First-principles data

crystal & space group & system & method & remark & lowest principal value of the elastic dipole (positive if it expands the crystal) (charge -1, Fermi level at the valence band top) [eV] & middle principal value of the elastic dipole (positive if it expands the crystal) (charge -1, Fermi level at the valence band top) [eV] & highest principal value of the elastic dipole (positive if it expands the crystal) (charge -1, Fermi level at the valence band top) [eV] \\
\hline
polar orthorhombic HfO$_{2}$ & Pca2$_{1}$, No. 29 & Y-C pair (YHf–CO), charge-state-specific ground-state geometry & r2SCAN meta-GGA & not checked against measurements & 7.2 & 12.5 & 24.7 \\